orthorhombic LiLa4AuO8 in Cmmm by PBE+D3(BJ) → calculated min. direct gap 1.555 eV
orthorhombic YScAl2N4 in Pmm2 by revPBE → calculated Eg 0.86 eV
tetragonal InSrN in P42/mmc by DFT (PBE) → bulk modulus B 51 GPa
BiIn3Se3Te3, sheet by DFT (PBEsol) (remark: doubtful) → ionization energy 5.51 eV
rhombohedral NbCu in R-3m by PET-OMat-S (machine-learned potential) → elastic tensor component C11 156.0 GPa, elastic tensor component C12 186.4 GPa, elastic tensor component C13 94.43 GPa, elastic tensor component C33 240.7 GPa, elastic tensor component C44 41.81 GPa
Sc2InGa2N5 in Immm by PET-MAD-S 1.6 (machine-learned potential) → volume 10.9 Å³ per atom
monoclinic Y2Sc3N5 in C2/m by revPBE (remark: doubtful: the gap is so narrow that the bands may be crossed or inverted) → calculated min. direct gap 0.524 eV
gupeiite (Fe3Si), under 20 GPa pressure by DFT (PBEsol) → electronic DOS in a window of about ±0.2 eV centered on the Fermi energy 0.905 states/eV per atom, average electron speed at the Fermi level 1.680 10⁵ m/s, spin polarization P close to the Fermi level 45.61 %, highest spin magnetic moment among all atomic sites 2.341 μ_B; vs experimental value: Fe3Si (Cu2MnAl type, Fm-3m) at ambient pressure: ordered moment = 2.15 μB (for Fe, Fe II site)
CsGaTe2 in C2/c, -1% biaxial strain in the (010) plane by HSE06@PBE → calculated Eg 2.21 eV
rhombohedral NbMoN2 in R-3m by SevenNet-0 (machine-learned potential) (remark: doubtful: it relaxed to a cell whose proportions differ from the given one's by over 8%) → volume 10.5 Å³ per atom
trigonal ScCu2InO4 in P-3m1, [1-100] axis strained uniaxially by +2% by PW91 → average electron effective mass 0.49 m0
tetragonal CsKHCl in P4mm by DFT (PBEsol) → cell length a 4.363 Å, c 6.909 Å, density ρ 2.632 g/cm3, mean nearest-neighbour (NN) spacing 2.885 Å, shortest center-to-vertex distance in the H coordination polyhedron 2.655 Å, longest H–neighbour distance in the first coordination sphere 2.655 Å